Calculations on a Br atom (no bond to the surface; accepting 3 H bonds from O) of reacted HBr (split into Br (with no bond to the surface) and H (on O)) on hydroxylated (0001) surface of α-Al<sub>2</sub>O<sub>3</sub> with a bridging OH density of 15.3 nm⁻² (coverage 0.73 per nm²) with r2SCAN ΔSCF on r2SCAN+rVV10 geometries (remark: its lab check passed, but had no case like this; other products may be lower) yield a Br 3d5/2 core-electron binding energy (CEBE) from the adsorbate-free substrate's vacuum level on a scale anchored to one measured line of 72.12 eV.